Computed values

When hexagonal AgCu<sub>2</sub>Sn<sub>2</sub> (P-6m2, no. 187) is calculated with MS0, the volume is 18.8 A^3/atom. When orthorhombic HgZn<sub>2</sub>SeTe<sub>2</sub> (Imm2, no. 44) is calculated with r2SCAN meta-GGA, the volume is 28.7 A^3/atom. We ran r2SCAN+D3(BJ)-ATM on trigonal V<sub>5</sub>Mo (P-3m1, no. 164) (+2.4% biaxial strain in the (0001) plane) and found that its volume is 13.6 A^3/atom. We ran WC on CuTl2PS2 (I-4m2) and found that its volume is 24.1 A^3/atom. We ran HISS+SOC on tetragonal Ba<sub>2</sub>CoZnN (P4/mmm, no. 123) and found that its volume is 23.5 A^3/atom. When tetragonal Mg<sub>4</sub>P<sub>2</sub>O (I4/mmm, no. 139) is calculated with r2SCAN meta-GGA, the volume is 15.5 A^3/atom. When Cd8S7Se (P3m1) is calculated with r2SCAN meta-GGA, the volume is 25.8 A^3/atom. When tetragonal SrMgZnGa<sub>2</sub> (I-4m2, no. 119) (at 4 GPa) is calculated with vdW-DF3-opt1, the volume is 19.9 A^3/atom.